DFT results

Formula  Symmetry  System  Method  Result
hexagonal InGaO3  -  -  DFT-r2SCAN  electron effective mass 0.23 mₑ
HfTiBC  Pc  superlattice with 2/2 periodicity  DFT-PBE  density of states within about 0.4 eV of the Fermi energy 0.309 states/eV per atom